DFT results

- SrMg₃₀NiO₃₂ [P4/mmm, No. 123]: Boltzmann equation in r2SCAN+U mean relative phonon linewidth at room temperature (BTE, r2SCAN+U) 1.05 %